DFT results

compound	system	theory	remark	result
non-crystalline In–Ga–Zn oxide with [In]:[Ga]:[Zn] = 2:3:1	O atom (bonded to 2 In, 1 Ga and 1 Zn; 3.02 Å from the defect) at interstitial H (charge -1; as a hydroxyl; nearest metals Ga at 2.5 Å, In at 2.7 Å, Ga at 2.9 Å, In at 2.9 Å and Ga at 3.1 Å)	HSE06 on r²SCAN geometries	such values missed their lab check; a learned potential made the glass; metals trap two of the electrons, and in HSE06 such forms are almost never as stable as charge +1	¹⁷O NMR quadrupolar coupling parameter C_Q -1.50 MHz
a-GaZnO (Ga:Zn = 1:2)	O atom (bonded to 2 Ga and 1 Zn; 3.78 Å from the defect) at interstitial H (charge +1; as a hydroxyl; nearest metals Zn at 2.3 Å, Zn at 2.4 Å, Ga at 2.5 Å, Zn at 2.8 Å and Zn at 3.0 Å)	HSE06 on r²SCAN geometries	such values missed their lab check; a learned potential made the glass	¹⁷O NMR quadrupolar coupling parameter C_Q 4.71 MHz
a-InZnO (In:Zn = 1:5)	O atom (bonded to 4 Zn; 2.91 Å from the defect) at an O vacancy holding two H (charge +2; as one H on metal and a hydroxyl; the missing O was bonded to 2 In and 2 Zn; nearest metals Zn at 1.8 Å, In at 2.4 Å, In at 2.4 Å, Zn at 2.8 Å and Zn at 3.6 Å)	HSE06 on r²SCAN geometries	such values missed their lab check; a learned potential made the glass	¹⁷O NMR quadrupolar coupling parameter C_Q -1.87 MHz
a-InGaO (In:Ga = 3:1)	O atom (bonded to 3 In and 1 Ga; to 2 In and 1 Ga without the defect; 3.90 Å from the defect) at an O vacancy (charge +2; the missing O was bonded to 3 In and 1 Ga; nearest metals In at 1.9 Å, In at 2.2 Å, Ga at 2.4 Å, In at 2.6 Å and In at 3.3 Å)	HSE06 on r²SCAN geometries	such values missed their lab check; a learned potential made the glass	¹⁷O NMR quadrupolar coupling parameter C_Q -2.94 MHz
a-GaZnO (Ga:Zn = 5:1)	O atom (neighbours Ga at 1.89 Å (which has 4 O), Ga at 1.92 Å (5 O), Zn at 1.92 Å (4 O); H at 2.25 Å; 2.25 Å from the defect) at interstitial H (charge -1; as H on metal; nearest metals Ga at 1.6 Å, Ga at 1.7 Å, Ga at 2.8 Å, Ga at 3.0 Å and Ga at 3.1 Å)	r2SCAN meta-GGA	such values missed their lab check; a learned potential made the glass; usually not the lowest form at this charge	¹⁷O NMR quadrupolar coupling parameter C_Q 5.45 MHz; EFG asymmetry parameter η 0.58
amorphous Ga-Zn oxide (Ga:Zn = 1:5)	O atom (of a hydroxyl; neighbours Zn at 2.01 Å (which has 4 O), Zn at 2.04 Å (4 O), Zn at 2.11 Å (4 O); H at 0.992 Å; 0.99 Å from the defect) at interstitial H (charge -1; as a hydroxyl; nearest metals Zn at 2.4 Å, Ga at 2.4 Å, Zn at 2.5 Å, Zn at 2.7 Å and Zn at 2.7 Å)	r2SCAN meta-GGA	such values missed their lab check; a learned potential made the glass; metals trap two of the electrons, and in HSE06 such forms are almost never as stable as charge +1; includes a lasting rearrangement of the glass; the sign means little, as η is near 1	¹⁷O NMR quadrupolar coupling parameter C_Q 3.69 MHz; EFG asymmetry parameter η 0.82
amorphous-phase Ga2O3	O atom (bonded to 3 Ga; 3.40 Å from the defect) at an O vacancy (charge +2; the missing O was bonded to 3 Ga; nearest metals Ga at 1.7 Å, Ga at 2.1 Å, Ga at 2.8 Å, Ga at 3.1 Å and Ga at 3.6 Å)	LAK on r²SCAN geometries	such values missed their lab check; a learned potential made the glass; includes a lasting rearrangement of the glass	¹⁷O NMR quadrupolar coupling parameter C_Q 5.09 MHz
a-InZnO (In:Zn = 2:1)	O atom (bonded to 3 In and 1 Zn at 2.09 to 2.21 Å), defect-free, quenched sample 5	r²SCAN with semicore states	such values missed their lab check; a learned potential made the glass	¹⁷O NMR quadrupolar coupling parameter C_Q 2.51 MHz
a-InGaO (In:Ga = 2:1)	O atom (bonded to 1 In and 2 Ga at 1.83 to 2.31 Å), defect-free, quenched sample 4	LAK on r²SCAN geometries	such values missed their lab check; a learned potential made the glass	¹⁷O NMR quadrupolar coupling parameter C_Q 4.84 MHz
non-crystalline In–Ga–Zn oxide with [In]:[Ga]:[Zn] = 3:2:1	O atom (bonded to 3 In and 1 Ga; 2.60 Å from the defect) at an O vacancy holding one H (charge +1; as H on metal; the missing O was bonded to 1 In, 2 Ga and 1 Zn; nearest metals Ga at 1.8 Å, In at 2.0 Å, Ga at 2.6 Å, Zn at 3.1 Å and Ga at 3.2 Å)	LAK on r²SCAN geometries	such values missed their lab check; a learned potential made the glass	¹⁷O NMR quadrupolar coupling parameter C_Q 1.64 MHz
non-crystalline In–Ga–Zn oxide with [In]:[Ga]:[Zn] = 5:1:6	O atom (bonded to 1 In and 2 Zn; to 2 In and 2 Zn without the defect; 3.91 Å from the defect) at interstitial H (charge -1; as H on metal; nearest metals Zn at 1.7 Å, In at 1.9 Å, Zn at 2.2 Å, Zn at 3.3 Å and In at 3.5 Å)	HSE06 on r²SCAN geometries	such values missed their lab check; a learned potential made the glass; usually not the lowest form at this charge	¹⁷O NMR quadrupolar coupling parameter C_Q 3.66 MHz
non-crystalline In–Ga–Zn oxide with [In]:[Ga]:[Zn] = 3:1:1	O atom (bonded to 1 In, 2 Ga and 1 Zn; to 1 In, 1 Ga and 1 Zn without the defect; 3.15 Å from the defect) at interstitial H (charge -1; as H on metal; nearest metals Zn at 1.6 Å, Ga at 1.8 Å, In at 3.1 Å, In at 3.3 Å and In at 3.3 Å)	r2SCAN meta-GGA	such values missed their lab check; a learned potential made the glass; usually not the lowest form at this charge	¹⁷O NMR quadrupolar coupling parameter C_Q -1.53 MHz; EFG asymmetry parameter η 0.58
non-crystalline In–Ga–Zn oxide with [In]:[Ga]:[Zn] = 1:2:1	O atom (bonded to 1 In, 1 Ga and 1 Zn at 1.84 to 2.15 Å), defect-free, quenched sample 6	r²SCAN with semicore states	such values missed their lab check; a learned potential made the glass	¹⁷O NMR quadrupolar coupling parameter C_Q 4.71 MHz
amorphous In-Ga-Zn oxide (In:Ga:Zn = 2:1:2)	O atom (of a hydroxyl; neighbours Zn at 2.07 Å (which has 4 O), In at 2.27 Å (6 O), In at 2.37 Å (6 O); H at 0.970 Å; 0.97 Å from the defect) at interstitial H (charge +1; as a hydroxyl; nearest metals Zn at 2.4 Å, In at 2.7 Å, In at 2.7 Å, In at 2.8 Å and Zn at 2.9 Å)	HSE06 on r²SCAN geometries	such values missed their lab check; a learned potential made the glass	¹⁷O NMR quadrupolar coupling parameter C_Q -5.89 MHz; EFG asymmetry parameter η 0.42
a-GaZnO (Ga:Zn = 2:1)	O atom (bonded to 2 Ga and 1 Zn; 2.81 Å from the defect) at an O vacancy holding one H (charge -1; as H on metal; the missing O was bonded to 2 Ga and 1 Zn; nearest metals Ga at 1.8 Å, Ga at 1.9 Å, Ga at 3.1 Å, Ga at 3.1 Å and Zn at 3.3 Å)	r2SCAN meta-GGA	such values missed their lab check; a learned potential made the glass; metals trap two of the electrons	¹⁷O NMR quadrupolar coupling parameter C_Q 4.39 MHz; EFG asymmetry parameter η 0.64
a-InGaO (In:Ga = 1:2)	O atom (bonded to 1 In and 2 Ga; 2.34 Å from the defect) at an O vacancy holding one H (charge -1; as H on metal; the missing O was bonded to 2 In and 1 Ga; nearest metals In at 1.6 Å, Ga at 1.8 Å, In at 2.5 Å, Ga at 3.1 Å and Ga at 3.3 Å)	HSE06 on r²SCAN geometries	such values missed their lab check; a learned potential made the glass; metals trap two of the electrons, and in HSE06 such forms are almost never as stable as charge +1	¹⁷O NMR quadrupolar coupling parameter C_Q 6.13 MHz
a-GaZnO (Ga:Zn = 1:1)	O atom (bonded to 2 Ga and 1 Zn; 3.28 Å from the defect) at an O vacancy holding one H (charge +1; as H on metal; the missing O was bonded to 1 Ga and 3 Zn; nearest metals Zn at 1.7 Å, Zn at 2.0 Å, Ga at 2.1 Å, Zn at 2.9 Å and Ga at 3.4 Å)	LAK on r²SCAN geometries	such values missed their lab check; a learned potential made the glass; the sign means little, as η is near 1	¹⁷O NMR quadrupolar coupling parameter C_Q -4.11 MHz
non-crystalline In–Ga–Zn oxide with [In]:[Ga]:[Zn] = 1:3:2	O atom (bonded to 2 In and 1 Ga; 3.19 Å from the defect) at an O vacancy (charge +2; the missing O was bonded to 2 In, 1 Ga and 1 Zn; nearest metals Zn at 2.2 Å, In at 2.3 Å, In at 2.3 Å, Ga at 2.9 Å and Ga at 3.2 Å)	HSE06 on r²SCAN geometries	such values missed their lab check; a learned potential made the glass	¹⁷O NMR quadrupolar coupling parameter C_Q 4.52 MHz
amorphous InGaZnO4 of low density (5.24 g/cm³)	O atom (neighbours Ga at 1.84 Å (which has 4 O), Zn at 1.87 Å (3 O), Zn at 1.90 Å (3 O); 3.25 Å from the defect) at an O vacancy with one H 2.5 Å away (charge -1; as H on metal; the missing O was bonded to 1 In and 2 Zn; the metals nearest to the vacant site are Zn at 1.2 Å, In at 1.9 Å, Zn at 2.8 Å, Ga at 3.1 Å and Ga at 3.4 Å)	r2SCAN meta-GGA	such values missed their lab check; a learned potential made the glass; metals trap two of the electrons, and in HSE06 such forms are almost never as stable as charge +1	¹⁷O NMR quadrupolar coupling parameter C_Q 5.34 MHz; EFG asymmetry parameter η 0.24
amorphous In-Ga-Zn oxide (In:Ga:Zn = 1:4:1)	O atom (bonded to 1 In, 2 Ga and 1 Zn; 3.91 Å from the defect) at an O vacancy holding two H (charge 0; as two H on metals; the missing O was bonded to 1 In, 1 Ga and 1 Zn; nearest metals Ga at 1.7 Å, Zn at 2.1 Å, In at 2.3 Å, Ga at 3.3 Å and Ga at 3.7 Å)	HSE06 on r²SCAN geometries	such values missed their lab check; a learned potential made the glass	¹⁷O NMR quadrupolar coupling parameter C_Q 4.00 MHz
a-InZnO (In:Zn = 5:1)	O atom (bonded to 3 In and 1 Zn; 2.80 Å from the defect) at an O vacancy holding two H (charge 0; as two H on metals; the missing O was bonded to 3 In; nearest metals In at 2.0 Å, In at 2.3 Å, In at 2.5 Å, Zn at 2.9 Å and In at 3.4 Å)	LAK on r²SCAN geometries	such values missed their lab check; a learned potential made the glass	¹⁷O NMR quadrupolar coupling parameter C_Q 2.65 MHz
a-InZnO (In:Zn = 1:2)	O atom (bonded to 2 In and 2 Zn; 3.42 Å from the defect) at interstitial H (charge -1; as a hydroxyl; nearest metals Zn at 2.5 Å, Zn at 2.6 Å, Zn at 2.6 Å, In at 2.7 Å and In at 2.7 Å)	LAK on r²SCAN geometries	such values missed their lab check; a learned potential made the glass; it may ionize in a larger cell; metals trap two of the electrons, and in HSE06 such forms are almost never as stable as charge +1; includes a lasting rearrangement of the glass	¹⁷O NMR quadrupolar coupling parameter C_Q 1.21 MHz
amorphous In-Zn oxide (In:Zn = 1:1)	O atom (bonded to 2 In and 3 Zn; 3.18 Å from the defect) at an O vacancy with one H 2.2 Å away (charge -1; as H on metal; the missing O was bonded to 2 In and 1 Zn; the metals nearest to the vacant site are In at 1.6 Å, In at 1.8 Å, Zn at 2.3 Å, In at 3.2 Å and In at 3.3 Å)	LAK on r²SCAN geometries	such values missed their lab check; a learned potential made the glass; the structure isn't a minimum in HSE06; it may ionize in a larger cell; metals trap two of the electrons, and in HSE06 such forms are almost never as stable as charge +1	¹⁷O NMR quadrupolar coupling parameter C_Q -1.87 MHz
a-InGaO (In:Ga = 1:5)	O atom (bonded to 3 Ga; 2.79 Å from the defect) at an O vacancy holding two H (charge +2; as one H on metal and a hydroxyl; the missing O was bonded to 3 Ga; nearest metals Ga at 1.8 Å, Ga at 2.1 Å, Ga at 2.1 Å, Ga at 3.1 Å and Ga at 3.6 Å)	LAK on r²SCAN geometries	such values missed their lab check; a learned potential made the glass	¹⁷O NMR quadrupolar coupling parameter C_Q 3.97 MHz